At the r²SCAN+U level, triclinic Gd2O7V2 [P-1, triclinic] shows a hole effective density of states (Nv) at room temperature of 4.6e+20 cm⁻³, a VB1–VB2 splitting in the spin channel of the VBM of 0.01 eV and an energy separation between the spin-up and spin-down valence-band maxima of 2.51 eV.
At the DFT-r2SCAN level, trigonal BaO6PuTm [P-31c, trigonal] shows a hole effective density of states (Nv) at room temperature of 9.8e+19 cm⁻³, a VB1–VB2 splitting in the spin channel of the VBM of 0.08 eV and an energy separation between the spin-up and spin-down valence-band maxima of 0.14 eV.
At the r²SCAN+U level, cubic Cl3FeMn7O10 [Fm-3m, cubic] shows a hole effective density of states (Nv) at room temperature of 1.1e+21 cm⁻³, a VB1–VB2 splitting in the spin channel of the VBM of 0.00 eV and an energy separation between the spin-up and spin-down valence-band maxima of 0.44 eV.
According to r²SCAN+U, Mn2(PO4)F [C2/c] has a hole effective density of states (Nv) at room temperature of 4e+20 cm⁻³, a VB1–VB2 splitting in the spin channel of the VBM of 0.00 eV and an energy separation between the spin-up and spin-down valence-band maxima of 0.12 eV.
At the r²SCAN+rVV10 level, CsPa2Br8 [P-1] shows a hole effective density of states (Nv) at room temperature of 7.4e+20 cm⁻³, a VB1–VB2 splitting in the spin channel of the VBM of 0.11 eV and an energy separation between the spin-up and spin-down valence-band maxima of 2.42 eV.
At the r²SCAN+U level, monoclinic BaNiO6Pu [P21/c, monoclinic] shows a hole effective density of states (Nv) at room temperature of 5.4e+20 cm⁻³, a VB1–VB2 splitting in the spin channel of the VBM of 0.00 eV and an energy separation between the spin-up and spin-down valence-band maxima of 0.17 eV.
At the r²SCAN+U+rVV10 level, triclinic Cl6GaTiTl2 [P-1, triclinic] shows a hole effective density of states (Nv) at room temperature of 1.7e+20 cm⁻³, a VB1–VB2 splitting in the spin channel of the VBM of 0.63 eV and an energy separation between the spin-up and spin-down valence-band maxima of 0.63 eV.
According to r²SCAN+rVV10, monoclinic Cl8K2NpPb [P2/m, monoclinic] has a hole effective density of states (Nv) at room temperature of 7.1e+19 cm⁻³, a VB1–VB2 splitting in the spin channel of the VBM of 0.05 eV and an energy separation between the spin-up and spin-down valence-band maxima of 0.03 eV.